ordered Ba3Sn0.5Ge0.5O (Fm-3m)
functional: GGA-PBEsol
bulk modulus B_0: 41 GPa

Ag3PdSi4Zn2 (C2)
functional: PET-OMAD-S (machine-learned potential)
bulk modulus B_0: 101 GPa

Na2MnBr2Cl2 (Pmm2)
functional: r²SCAN
bulk modulus B_0: 19 GPa

Al2Si2O7 (P21/c)
functional: rigid-ion Morse (force field)
bulk modulus B_0: 152 GPa

In2Al4N3P3 (Cm)
functional: PET-OMAD-S (machine-learned potential)
bulk modulus B_0: 100 GPa

Ag2Au3Mg2Pd5 (C2/m)
functional: EAM (force field)
bulk modulus B_0: 135 GPa

PbRuSn (Ima2)
functional: SevenNet-l3i5 (machine-learned potential)
bulk modulus B_0: 90 GPa

Ag3HfPt2Sc2 (Amm2)
functional: HSE
bulk modulus B_0: 109 GPa

BaSrMgGa2As4 (Cm)
functional: SevenNet-0 (machine-learned potential)
bulk modulus B_0: 41 GPa

Ag2AuNi (Cmmm)
functional: PET-OMat-S (machine-learned potential)
bulk modulus B_0: 118 GPa

AlAs4Ga5P2 (C2/m)
functional: GGA-PBEsol
bulk modulus B_0: 87 GPa

Y3MnAl3Ge2 (P-62m)
functional: PET-OMat-S (machine-learned potential)
remark: not the ground state
bulk modulus B_0: 67 GPa

Au2BaGaSi (P4/nmm)
functional: MACE-MPA-0 (machine-learned potential)
bulk modulus B_0: 68 GPa

BaH2SSr (C2/m)
functional: PET-MAD-S 1.6 (machine-learned potential)
bulk modulus B_0: 41 GPa

Co2Rh3Ru3 (R-3m)
functional: SevenNet-l3i5 (machine-learned potential)
bulk modulus B_0: 253 GPa

GdGe2Pt2 (P4/nmm)
functional: r²SCAN
bulk modulus B_0: 144 GPa

La4Sc4Ge4CN (Cmmm)
functional: PET-OMAD-S (machine-learned potential)
bulk modulus B_0: 68 GPa

ordered Sr0.5Ca0.5ZnSn (P3m1)
functional: GGA-PBEsol
bulk modulus B_0: 45 GPa

AgCuNaPS4 (I-4)
functional: BEEF-vdW
bulk modulus B_0: 45 GPa

FeGeSc2Si (C2/m)
functional: r²SCAN
bulk modulus B_0: 122 GPa

InPd6Y2 (P-3m1)
functional: r²SCAN
bulk modulus B_0: 122 GPa

ordered Al0.5In0.25Ga0.25Te0.25Se0.75 (Pm)
functional: PET-MAD-S 1.6+D3(BJ) (machine-learned potential)
bulk modulus B_0: 24 GPa

Al4Mg5Zn4 (I4/m)
functional: GGA-PBEsol
bulk modulus B_0: 59 GPa

Cu3SbTeSe3 (Cm)
functional: PET-OMAD-S (machine-learned potential)
bulk modulus B_0: 63 GPa